DFT results

When Cu16 O24 Sr7 Ti1 (C2, No. 5) is calculated with r2SCAN+U, the B0 is 98 GPa.

When the (11-20) In1 P1 S1 Zn1 surface (R3m, No. 160) is calculated with DFT (r2SCAN), the ionization potential (IP) is 5.6 eV.

When Ca16Mg7CuBi16 (P1) is calculated with r2SCAN+rVV10, the mass density is 5.75 g cm⁻³, the energy relative to competing phases is 17 meV atom⁻¹, the crystal binding energy relative to isolated atoms is 3.19 eV per atom and the Fermi-level density of states is 0.15 per eV per atom.

When the (101) Cl2 S2 V1 surface (P-1, No. 2) is calculated with r2SCAN+D4, the surface energy is 0.2 J m⁻².

When the (110) La3 Sn1 surface (Pm-3m, No. 221) is calculated with r2SCAN+rVV10, the surface energy is 1.1 J m⁻².

We ran DFT (r2SCAN) on Zn4SeS3 (R3m) and found that its mass density is 4.46 g cm⁻³, its energy relative to competing phases is 9 meV atom⁻¹ and its crystal binding energy relative to isolated atoms is 3.09 eV per atom.

When a neutral Pt vacancy in MgPt5Si (P4/mmm) is calculated with r2SCAN with the RPA's correction, the RPA-corrected platinum vacancy formation energy is 1.45 eV.

When the (001) Mg5 Nb1 Rh6 surface (Cmmm, No. 65) is calculated with DFT (r2SCAN), the surface energy is 1.8 J m⁻².

When Bi1 Ge1 Pr1 (Cmcm, No. 63) is calculated with r2SCAN+rVV10, the mean E_vac for a set of vacancies is 1.40 eV.

When the (110) surface of HfZn2Al (P4/mmm) is calculated with DFT-PBEsol, the surface energy is 2.0 J m⁻².

When B1 Ca2 F12 N1 (R-3m, No. 166) (spin-unpolarized) is calculated with r2SCAN0, the computed band gap is 4.0 eV.

When RaSrNb4N8 (P-31m) is calculated with DFT (r2SCAN), the mass density is 5.51 g cm⁻³, the energy relative to competing phases is -55 meV atom⁻¹ and the crystal binding energy relative to isolated atoms is 6.03 eV per atom.